Within PBEsol, Al2 Ga1 N3 (space group Imm2) ((001) plane strained biaxially by -2%) is found to have an E(ε) − E(0) of 7.738 meV per atom and a half-trace of the in-plane stress tensor (compression negative) of -5.828 GPa.
Within r2SCAN, Ti3Si5 (space group P-62m) is found to have a cell volume per atom of 14.2 Å^3/atom.